crystal & symmetry & system & method & remark & principal ¹⁷O hyperfine value (smallest in size) [MHz] & principal ¹⁷O hyperfine value (middle in size) [MHz] & principal ¹⁷O hyperfine value (largest in size) [MHz] & core-polarization part of the isotropic ¹⁷O hyperfine coupling [MHz] \\
\hline
orthorhombic hafnium dioxide & Pca21, no. 29 & C_O, charge +1, spin 1/2, on the O site with 4 Hf at a mean 2.18 Å, about C1 symmetry, nucleus: O with 3 Hf at 2.04 to 2.15 Å, 2.72 Å from the atom with the most spin & HSE06 & the electron may be partly the host's own & -5.01 & -5.12 & -20.8 & 4.01 \\
α-quartz silicon dioxide & P3221, no. 154 & Na_i, charge 0, spin 1/2, about C1 symmetry, nucleus: O with 2 Si at 1.60 to 1.71 Å and 1 Na at 2.34 Å, 1.71 Å from the atom with the most spin & HSE06 & this charge is never the stable one & -21.2 & -21.4 & -29.3 & 1.48 \\
alpha-aluminium oxide & R-3c, no. 167 & C_i, charge +3, spin 1/2, about C1 symmetry, nucleus: O with 4 Al at 1.85 to 2.01 Å, 2.49 Å from the atom with the most spin & HSE06 & a lower, rearranged state exists & -8.91 & -8.92 & -26.6 & 4.27 \\